We ran MS2 on MnAu2Sn (Fm-3m) (-1.5% uniaxial strain along [111]) and found that its calculated E_gap is 0.0 eV.
We ran DD-RSH-CAM on TlZnN3O6 (R3) (fixed CdTlN3O6 cell) and found that its calculated E_gap is 6.2 eV.
When Pt6TiCd (P4/mmm) is calculated with rMS-RPBEl, the calculated E_gap is 0.0 eV.
We ran r2SCAN on TaNb2Ni2Al7 (Cm) (+3% uniaxial strain along [010], other dimensions held) and found that its calculated E_gap is 0.0 eV.
When FeRuP4 (P2/m) ((001) in-plane biaxial strain of +2%) is calculated with r2SCAN, the calculated E_gap is 0.4 eV.
We ran HSE06 on orthorhombic cesium lead bromide (-2.4% [010] uniaxial strain) and found that its calculated E_gap is 3.9 eV.
When B4P3As (P3m1) (+1.2% shear strain between [11-20] and [1-100]) is calculated with PBEsol+D3(BJ), the calculated E_gap is 0.8 eV.
When Cu3Ni4Co (P2/m) ((001)-plane biaxial strain: +2%, cell clamped out of plane) is calculated with HISS, the calculated E_gap is 0.0 eV.
We ran LDA on AlGa2B2N5 (R3m) and found that its calculated E_gap is 2.8 eV.
We ran HISS+SOC on Zr3S (P6322) and found that its calculated E_gap is 0.0 eV.
When mercuric oxide (P3_221) ((10-10) in-plane biaxial strain of +0.75%) is calculated with HSE06+D3, the calculated E_gap is 2.7 eV. In experiments on unstrained HgO (Pnma), the band gap is 2.2 eV.
We ran vdW-DF-cx on LiICl2 (P6_3/mmc) and found that its calculated E_gap is 0.6 eV.